Computed values

Crystal; Space group; Method; Mean atomic volume [Å³ per atom]
Ti4Mn4N; R-3m; DFT-r2SCAN; 14